Computed values

amorphous InGaZnO4 of low density (5.53 g/cm³), In atom (bonded to 5 O; 3.47 Å from the defect) at interstitial H (charge +1; as a hydroxyl; nearest metals Ga at 2.4 Å, In at 2.7 Å, Ga at 2.8 Å, Zn at 2.9 Å and In at 3.5 Å)
functional: r²SCAN
remark: such values missed their lab check, which had only other elements; a learned potential made the glass
C_Q(¹¹⁵In): -257 MHz
EFG tensor asymmetry: 0.65